Calculated properties

Formula & Symmetry & Case & Theory & Remark & Result \\
\hline
Si-terminated tetragonal WSi2(112) surface with one Si atom at 4.4 Å depth replaced by I & - & - & rev-vdW-DF2 & this method missed its lab check on pure metals & substitution energy (I taken from gaseous HI minus ½ H2, Si returned to solid Si) 4.02 eV \\
Ag substituting for one Si atom at a depth of 1.5 Å in Si-terminated IrSi(011) & - & axes b < a < c & r²SCAN+rVV10 on rescaled rev-vdW-DF2 geometries & the same calculation in rev-vdW-DF2 missed its lab check on pure metals; metastable, as the impurity lies lower away from the site & substitution energy (Ag taken from solid Ag, Si returned to solid Si) 3.70 eV \\
gaseous MoO(OMe)⁻ & - & triplet, anion of: methoxooxomolybdenum & PBE0-D3(BJ)//ωB97X-D3(BJ) & the singlet is spin-contaminated, so the true gap is probably about twice this & electronic energy of the singlet relative to the triplet 0.28 eV \\
gaseous TaCl4(StBu) & - & name: (tert-butanethiolato)tetrachlorotantalum & ωB97X-D3(BJ) & - & shortest Ta-Cl distance (center to ligand) 2.290 Å; longest Ta-Cl distance (center to ligand) 2.312 Å; Ta-S distance 2.313 Å; smallest Cl-Ta-Cl angle 89 degrees; largest Cl-Ta-Cl angle 179 degrees; smallest Cl-Ta-S angle 85 degrees \\
diamond cubic Si & Fd-3m & B on Si's site next to a vacancy of Si, in its lowest form at each charge & r²SCAN & - & lowest principal value of the elastic dipole (positive if it expands the crystal) (charge +1, Fermi level at the valence band top) -14.6 eV; middle principal value of the elastic dipole (positive if it expands the crystal) (charge +1, Fermi level at the valence band top) -14.6 eV; highest principal value of the elastic dipole (positive if it expands the crystal) (charge +1, Fermi level at the valence band top) -1.4 eV \\
one bismuth atom on free-standing graphene with a six-atom hole (one ring) whose 6 rim atoms each carry one hydrogen atom & - & where it lands, in a periodic sheet of 72 atoms & r²SCAN+rVV10 & - & work function (on the atom's side) 4.19 eV \\
MoSi2(10-11) surface reaction SiCl2OH* → SiClOH* + Cl* (hexagonal crystal structure, Si-terminated slab) & - & - & RPBE//rev-vdW-DF2 & not checked against measurements & reaction energy (each species adsorbed separately) -0.21 eV \\
HF/Co(0001) & - & - & r²SCAN+rVV10//rev-vdW-DF2 & the same calculation in rev-vdW-DF2 missed its lab check & adsorption energy (negative if bound) -0.21 eV \\
the gas-phase reaction GeCl3(hfac) → GeCl3 + hfac & - & hfac: hexafluoroacetylacetonato & a collision-limit estimate on CCSD(T)//PBE0-D3(BJ) & not checked against measurements & log10 of an upper bound on the high-pressure rate constant in s⁻¹ (200 °C) -12.5; log10 of an upper bound on the high-pressure rate constant in s⁻¹ (300 °C) -6.7; log10 of an upper bound on the high-pressure rate constant in s⁻¹ (400 °C) -2.6 \\
cluster of 6 Ti atoms on graphene & - & lowest form found, unreacted with the surface & r²SCAN+rVV10 & this method missed its lab check & binding energy per atom against isolated adatoms (positive if bound) 1.51 eV; energy to detach one atom as an isolated adatom 1.89 eV; energy per atom relative to the bulk metal 1.89 eV; binding energy per atom against free atoms (positive if bound) 2.98 eV; energy to split into adsorbed clusters of 4 and 2 atoms 2.43 eV; energy to split into adsorbed clusters of 3 and 3 atoms 2.37 eV \\
4H-SiC & - & oxygen substitutional on carbon (OC), on the 2b site with 4 Si neighbours at a mean 1.88 Å, with the pure elements as reservoirs & r²SCAN with HSE06 band edges & not checked against measurements & formation energy with Fermi level in mid gap -1.33 eV; most stable charge with Fermi level in mid gap 2 e \\
Si–O bond cleavage in Si(OSiH3)3-OH (a cluster model of SiO2) by F⁻ in aqueous solution & - & 3 further explicit waters, etchant at 1 mol/L, associative path & DLPNO-CCSD(T)/CBS//B3LYP-D4 plus ωB97M-V/SMD solvation & this method missed its lab check & Gibbs energy barrier at 25 °C (largest rise from the reactants or any minimum reached first) 98.0 kJ/mol; log10 of the Eyring rate per bond in s⁻¹ (25 °C, 1 mol/L of etchant) -4.4 \\